- (101)-oriented alpha-cristobalite SiO$_2$ with 4.9 Q3 Si-OH surface sites per nm², band of the Si-O stretch of OH bonded to Si (the lower in wavenumber of 2 such; one mode per cell) at the reacting site after the step Mg-O-H* + Hf(NMe2)4 → Mg-O-Hf(NMe2)3* + HNMe2 (earlier: MgCp2 binds at O-H and loses Cp as CpH, then H2O replaces the grafted group's Cp with OH, releasing CpH), computational cell 1.6 nm² in area: r2SCAN+rVV10 (remark: such values missed their lab check in r2SCAN+rVV10; the product may have lower forms) ω$_{harm}$ 916 cm⁻¹, harmonic wavenumber ν̃ of the deuterated analogue (D instead of H) 920 cm⁻¹
- a-InGaZnO$_4$ (6.9 OH/nm²), band of the symmetric C-H stretch of CH3 bonded to Al (2 modes per cell) at the reacting site after the step O-H* + AlMe3 → O-AlMe2* + CH4, computational cell 1.2 nm² in area: DFT (PBEsol) (remark: such values missed their lab check in r2SCAN+rVV10; one small patch, and a learned potential made the glass; the product may have lower forms) harmonic band position averaged over modes with intensities as weights 2914 cm⁻¹